{"formula": "CuIrS2", "sg": "P2_1/m, monoclinic", "xc": "DFT (r2SCAN)", "rigidity modulus [GPa]": 33.2, "E-modulus [GPa]": 90.3, "Poisson's ratio (μ)": 0.36, "mass density [g/cc]": 7.26, "K [GPa]": 104, "universal anisotropy index A^U": 3.9}
{"formula": "NaCl-type gadolinium monosulfide", "xc": "DFT (r2SCAN)", "⟨q_Bader⟩(Gd) [e]": 1.61, "⟨q_Bader⟩(S) [e]": -1.61}
{"formula": "C32H28MnO10", "sg": "P-1, triclinic", "xc": "r2SCAN+rVV10", "net magnetic moment μ [μB per atom]": 0.00}
{"formula": "ScIn7", "sg": "Fm-3m, cubic", "xc": "DFT (r2SCAN)", "plasma energy [eV]": 6.57, "root-mean-square Fermi velocity [×10⁵ m/s]": 8.92, "interconnect figure of merit ρλ [×10⁻¹⁶ Ω m²]": 11.1}
{"formula": "EuPtAl2Ge", "sg": "I4mm", "xc": "DFT (r2SCAN)", "V/N [Å³ per atom]": 19.5}
{"formula": "Ni9Si2Sb", "sg": "P4/mmm, tetragonal", "xc": "DFT (r2SCAN)", "rigidity modulus [GPa]": 102, "E-modulus [GPa]": 265, "Poisson's ratio (μ)": 0.30, "mass density [g/cc]": 8.79, "K [GPa]": 219, "universal anisotropy index A^U": 0.19}
{"formula": "Au5SnGe", "sg": "P4/mmm, tetragonal", "xc": "DFT (r2SCAN)", "average Bader volume of Au [Å^3]": 20.7, "average Bader volume of Sn [Å^3]": 17.8, "average Bader volume of Ge [Å^3]": 13.6}
{"formula": "BaMn2Bi2", "sg": "I4/mmm, tetragonal", "xc": "r2SCAN+rVV10", "formation enthalpy [eV atom⁻¹]": -0.54}